DFT results

cubic diamond (C) / MS2 / calculated bandgap: 4.79 eV [experiment: band gap 5.5 eV (diamond, 298 K)]
Sc<sub>4</sub>SbS<sub>2</sub> (Cmcm) / HSE06 / calculated bandgap: 0.00 eV
magnesium yttrium selenide (Mg<sub>4</sub>YSe<sub>5</sub>) (I4/mmm) / r2SCAN / calculated bandgap: 0.00 eV
magnesium scandium manganese sulfide (Mg<sub>2</sub>Sc<sub>3</sub>MnS<sub>8</sub>) (R-3m), at 2 GPa / PBEsol+DMFT / calculated bandgap: 0.00 eV